DFT results

We ran DFT-r2SCAN on monoclinic RbHBrI (space group Pm) and found that its electron effective mass is 0.39 m_e.